Q: What does r2SCAN give for an O atom (bonded to 2 Ga and 1 Zn; 3.56 Å from the defect) at an O vacancy (charge +2; the missing O was bonded to 2 Ga and 1 Zn; nearest metals Ga at 1.9 Å, Zn at 2.3 Å, Ga at 2.6 Å, Zn at 3.2 Å and Zn at 3.2 Å) in a-In–Ga–Zn–O with cation ratio In:Ga:Zn = 1:2:1 (remark: such values missed their lab check; a learned potential made the glass)?
A: The C_Q(¹⁷O) is 5.29 MHz and the quadrupole asymmetry parameter η is 0.06.

Task: estimate the LAK on r2SCAN geometries result for an O atom (bonded to 1 In and 2 Ga; 2.73 Å from the defect) at an O vacancy (charge +2; the missing O was bonded to 3 Ga; nearest metals Ga at 2.2 Å, Ga at 2.6 Å, Ga at 2.6 Å, Ga at 3.1 Å and Ga at 3.2 Å) in amorphous In-Ga oxide (In:Ga = 1:2) (remark: such values missed their lab check; a learned potential made the glass; includes a lasting rearrangement of the glass).
Answer: C_Q(¹⁷O) 3.83 MHz

Task: estimate the r2SCAN result for an O atom (bonded to 3 In and 1 Ga; 2.92 Å from the defect) at an O vacancy (charge 0; the missing O was bonded to 3 In and 1 Ga; nearest metals Ga at 1.6 Å, In at 2.0 Å, In at 2.3 Å, In at 2.7 Å and Ga at 3.4 Å) in amorphous oxide of In and Ga in the atomic ratio 3:1 (remark: such values missed their lab check; a learned potential made the glass; it may ionize in a larger cell).
Answer: C_Q(¹⁷O) 1.65 MHz and quadrupole asymmetry parameter η 0.56

Task: estimate the r2SCAN result for an O atom (bonded to 2 In and 1 Ga; 3.26 Å from the defect) at an O vacancy holding one H (charge +1; as H on metal; the missing O was bonded to 2 In and 1 Ga; nearest metals Ga at 1.7 Å, In at 2.2 Å, In at 2.3 Å, In at 3.6 Å and In at 3.7 Å) in amorphous oxide of In and Ga in the atomic ratio 1:1 (remark: such values missed their lab check; a learned potential made the glass).
Answer: C_Q(¹⁷O) 3.70 MHz and quadrupole asymmetry parameter η 0.61

Task: estimate the LAK on r2SCAN geometries result for an O atom (bonded to 4 Zn; 3.93 Å from the defect) at interstitial H (charge +1; as a hydroxyl; nearest metals Zn at 2.4 Å, Zn at 2.5 Å, Zn at 2.7 Å, In at 2.8 Å and Zn at 3.0 Å) in amorphous oxide of In and Zn in the atomic ratio 1:3 (remark: such values missed their lab check; a learned potential made the glass; the sign means little, as η is near 1).
Answer: C_Q(¹⁷O) 1.97 MHz

Q: What does r2SCAN give for an O atom (bonded to 4 Zn; 3.83 Å from the defect) at interstitial H (charge +1; as a hydroxyl; nearest metals Zn at 2.4 Å, Ga at 2.4 Å, Zn at 2.5 Å, Zn at 2.7 Å and Ga at 2.9 Å) in amorphous oxide of Ga and Zn in the atomic ratio 1:2 (remark: such values missed their lab check; a learned potential made the glass)?
A: The C_Q(¹⁷O) is 4.24 MHz and the quadrupole asymmetry parameter η is 0.61.

Q: What does HSE06 on r2SCAN geometries give for an O atom (bonded to 2 Ga and 1 Zn; 2.96 Å from the defect) at an O vacancy holding two H (charge +2; as one H on metal and a hydroxyl; the missing O was bonded to 2 Ga and 2 Zn; nearest metals Ga at 1.9 Å, Zn at 1.9 Å, Ga at 2.4 Å, Zn at 2.5 Å and Zn at 3.3 Å) in amorphous Ga-Zn oxide (Ga:Zn = 2:1) (remark: such values missed their lab check; a learned potential made the glass)?
A: The C_Q(¹⁷O) is -5.44 MHz.

Q: What does r2SCAN give for an O atom (bonded to 2 Ga and 1 Zn; 2.79 Å from the defect) at an O vacancy (charge 0; the missing O was bonded to 1 Ga and 2 Zn; nearest metals Ga at 1.4 Å, Zn at 1.5 Å, Zn at 1.8 Å, Ga at 3.3 Å and Ga at 3.4 Å) in amorphous oxide of Ga and Zn in the atomic ratio 1:1 (remark: such values missed their lab check; a learned potential made the glass)?
A: The C_Q(¹⁷O) is 3.06 MHz and the quadrupole asymmetry parameter η is 0.07.

Q: What does LAK on r2SCAN geometries give for an O atom (bonded to 2 In and 1 Zn; 2.78 Å from the defect) at an O vacancy holding one H (charge -1; as H on metal; the missing O was bonded to 3 In; nearest metals In at 1.9 Å, In at 2.0 Å, In at 3.4 Å, In at 3.5 Å and Zn at 3.5 Å) in amorphous oxide of In and Zn in the atomic ratio 5:1 (remark: such values missed their lab check; a learned potential made the glass; it may ionize in a larger cell; metals trap two of the electrons, and in HSE06 such forms are almost never as stable as charge +1)?
A: The C_Q(¹⁷O) is 4.15 MHz.

Q: What does HSE06 on r2SCAN geometries give for an O atom (bonded to 2 In and 2 Zn; 3.08 Å from the defect) at an O vacancy holding two H (charge +2; as one H on metal and a hydroxyl; the missing O was bonded to 1 In, 1 Ga and 2 Zn; nearest metals Ga at 1.9 Å, Zn at 2.0 Å, In at 2.6 Å, Ga at 3.3 Å and Zn at 3.5 Å) in a-In–Ga–Zn–O with cation ratio In:Ga:Zn = 1:1:4 (remark: such values missed their lab check; a learned potential made the glass; the structure isn't a minimum in HSE06; the sign means little, as η is near 1)?
A: The C_Q(¹⁷O) is 2.48 MHz.

Task: estimate the HSE06 on r2SCAN geometries result for an O atom (bonded to 3 In and 2 Zn; 3.95 Å from the defect) at interstitial H (charge +1; as a hydroxyl; nearest metals In at 2.6 Å, Zn at 2.6 Å, In at 2.6 Å, In at 2.7 Å and In at 3.2 Å) in amorphous oxide of In and Zn in the atomic ratio 1:1 (remark: such values missed their lab check; a learned potential made the glass).
Answer: C_Q(¹⁷O) 1.29 MHz

Task: estimate the LAK on r2SCAN geometries result for an O atom (bonded to 3 In and 1 Zn; 3.93 Å from the defect) at interstitial H (charge -1; as H on metal; nearest metals Ga at 1.6 Å, In at 2.9 Å, In at 3.1 Å, Zn at 3.2 Å and In at 3.3 Å) in amorphous In-Ga-Zn oxide (In:Ga:Zn = 10:1:1) (remark: such values missed their lab check; a learned potential made the glass; the structure isn't a minimum in HSE06; usually not the lowest form at this charge).
Answer: C_Q(¹⁷O) 2.17 MHz